Calculated properties

Formula; Symmetry; Method; Refractive index at long wavelengths; Electronic permittivity; Refractive index at 589 nm; Birefringence at long wavelengths; Birefringence at 589 nm; Abbe number
ErNaSe2; R-3m, No. 166; r²SCAN shifted to the HSE06 gap; 2.33; 5.43; 2.47; 0.127; 0.169; 13